First-principles data

zinc-blende aluminum arsenide in F$\bar{4}$3m, no. 216, Ti$_{\mathrm{Al}}$, in its lowest form at each charge
functional: DD-r²SCAN
remark: not checked against measurements
triply degenerate eigenvalue of the elastic dipole tensor (q = -1, E$_F$ = E$_v$, > 0 for dilatation of the crystal): 4.6 eV

cubic gallium arsenide, Rh$_{\mathrm{Ga}}$, in its lowest form at each charge
functional: DD-r²SCAN
triply degenerate eigenvalue of the elastic dipole tensor (q = -1, E$_F$ = E$_v$, > 0 for dilatation of the crystal): -0.2 eV

cubic indium phosphide in F$\bar{4}$3m, no. 216, Sn$_{\mathrm{In}}$, in its lowest form at each charge
functional: r2SCAN
triply degenerate eigenvalue of the elastic dipole tensor (q = +1, E$_F$ = E$_v$, > 0 for dilatation of the crystal): 0.8 eV

zinc-blende gallium phosphide in F$\bar{4}$3m, no. 216, Cl$_{\mathrm{i}}$, in the lowest form on its migration path
functional: r2SCAN
remark: a rival form or path lies close; not checked against measurements
triply degenerate eigenvalue of the elastic dipole tensor (q = -1, E$_F$ = E$_v$, > 0 for dilatation of the crystal): 14.2 eV

zinc-blende CdTe in F-43m, Sn on Cd's site, in its lowest form at each charge
functional: r2SCAN
remark: not checked against measurements
elastic dipole P at charge 0, with P$_{ij}$ = P δ$_{ij}$ (positive for expansion of the host): 5.1 eV

zinc-blende ZnS, Ag$_{\mathrm{Zn}}$, in its lowest form at each charge
functional: r2SCAN
remark: not checked against measurements
triply degenerate eigenvalue of the elastic dipole tensor (q = -1, E$_F$ = E$_v$, > 0 for dilatation of the crystal): 3.2 eV